formula	space group	system	theory	remark	result
La2PdAs2	P63/mmc	under an applied pressure of 1 GPa	r2SCAN meta-GGA	-	V/N 25.1 Å^3/atom
antiperovskite Co3CuN	-	-	DFT-LDA	doubtful	heat of formation -0.10 eV per atom
AuGaSTe	R3m	-	r2SCAN+D3(BJ)	-	V/N 24.3 Å^3/atom
ruthenium tetroxide (RuO4)	C2/c	(100) in-plane biaxial strain of -1%	GW (G0W0 from r2SCAN)	-	calculated energy gap 4.76 eV